Computed values

compound & symmetry & system & method & remark & result \\
\hline
Ti2RuRh & Fm-3m & neutral Ti vacancy, 32-atom cell & r2SCAN+rVV10 & doubtful & density of electronic states g(E) within roughly 0.4 eV on either side of the Fermi level 0.760 states/eV per atom \\
W2B & I4/mcm & neutral W vacancy, 24-atom cell & PBEsol & - & density of electronic states g(E) within roughly 0.4 eV on either side of the Fermi level 0.494 states/eV per atom \\
YbCo2 & Fd-3m & neutral Yb vacancy defect, simulation box of 24 atoms & PBEsol+SOC & 4f moments left out & density of electronic states g(E) within roughly 0.4 eV on either side of the Fermi level 1.296 states/eV per atom; net μ_spin per cell 20.6 μB; largest atomic spin magnetic moment 1.499 μB; maximum absolute local orbital moment 0.109 μB \\
CoPt2 & I4_1/amd & - & r2SCAN+rVV10 & - & density of electronic states g(E) within roughly 0.4 eV on either side of the Fermi level 0.797 states/eV per atom; DOS spin polarization near EF -40.69 %; largest atomic spin magnetic moment 2.283 μB \\
Sc4Pt2PdAg & R-3m & neutral Sc antisite on the Ag site, simulation box of 32 atoms & r2SCAN+D3(BJ)-ATM & - & density of electronic states g(E) within roughly 0.4 eV on either side of the Fermi level 0.773 states/eV per atom \\
TiRuAl5 & P4/mmm & Zr at the Ti position, 1 out of 4 & r2SCAN-L & - & density of electronic states g(E) within roughly 0.4 eV on either side of the Fermi level 0.404 states/eV per atom \\
Sr3Pd8Au & C2/m & neutral Sr vacancy defect (20-fold site), simulation box of 36 atoms & HSE06 & - & density of electronic states g(E) within roughly 0.4 eV on either side of the Fermi level 0.455 states/eV per atom \\
ScMnGe & I4/mmm & - & PBEsol & - & density of electronic states g(E) within roughly 0.4 eV on either side of the Fermi level 0.893 states/eV per atom; DOS spin polarization near EF -20.95 %; largest atomic spin magnetic moment 1.880 μB \\
Ca5Ir3S4O8 & Amm2 & - & r2SCAN & doubtful: the cells may be in different spin or electronic states, so their differences needn't come from the stated change & density of electronic states g(E) within roughly 0.4 eV on either side of the Fermi level 0.469 states/eV per atom \\
Ru5Pt & P-62m & - & HSE06 & - & density of electronic states g(E) within roughly 0.4 eV on either side of the Fermi level 0.698 states/eV per atom \\
TiB2 & P-3m1 & Zr at the Ti position, 1 out of 18 & vdW-DF3-opt2 & - & density of electronic states g(E) within roughly 0.4 eV on either side of the Fermi level 0.139 states/eV per atom \\
ScTi2InC & P2/m & Ta at the Sc position, 1 out of 6 & PBEsol & - & density of electronic states g(E) within roughly 0.4 eV on either side of the Fermi level 0.677 states/eV per atom \\